Simulation summary

Compound & Method & Density [g cm⁻³] & Energy above the lowest-energy combination of other phases [meV/atom] & E$_{coh}$ per atom [eV atom⁻¹] & D(E$_{F}$) [per eV per atom] \\
\hline
beta′-AgCd & r2SCAN & 9.78 & -4 & 2.03 & 0.25 \\